Simulation summary

- Zr$_2$MoB$_6$ (P6/mmm, #191): SevenNet-0 (machine-learned potential) mean atomic volume 10 Å3/atom